1. InxGa1−xAs (x = 0.6875)–In0.125Al0.3125Ga0.5625As0.5625Sb0.4375 heterointerface, pseudomorphic on In0.25Ga0.75As(001): HSE06 with spin–orbit coupling CBM of In0.125Al0.3125Ga0.5625As0.5625Sb0.4375 relative to In0.6875Ga0.3125As 0.810 eV, VBM of In0.6875Ga0.3125As relative to In0.125Al0.3125Ga0.5625As0.5625Sb0.4375 -0.226 eV, computed energy gap of In0.6875Ga0.3125As 0.505 eV, computed energy gap of In0.125Al0.3125Ga0.5625As0.5625Sb0.4375 1.09 eV
2. GaAs1−xSbx (x = 0.625)–InxAl1−xAs (x = 0.1875) heterointerface, pseudomorphic on InP(001): HSE06 with spin–orbit coupling CBM of In0.1875Al0.8125As relative to GaAs0.375Sb0.625 0.206 eV, VBM of GaAs0.375Sb0.625 relative to In0.1875Al0.8125As 0.899 eV, computed energy gap of GaAs0.375Sb0.625 0.648 eV, computed energy gap of In0.1875Al0.8125As 1.75 eV
3. Si1−xGex (x = 0.875)–Si heterointerface, pseudomorphic on Ge(001): HSE06 with spin–orbit coupling CBM of Si relative to Si0.125Ge0.875 -0.789 eV, VBM of Si0.125Ge0.875 relative to Si 0.446 eV, computed energy gap of Si0.125Ge0.875 0.811 eV, computed energy gap of Si 0.469 eV
4. InxAl1−xAs (x = 0.6875)–InxGa1−xSb (x = 0.1875) heterointerface, pseudomorphic on In0.75Al0.25As(001): HSE06 with spin–orbit coupling CBM of In0.1875Ga0.8125Sb relative to In0.6875Al0.3125As 0.502 eV, VBM of In0.6875Al0.3125As relative to In0.1875Ga0.8125Sb -0.938 eV, computed energy gap of In0.6875Al0.3125As 0.938 eV, computed energy gap of In0.1875Ga0.8125Sb 0.502 eV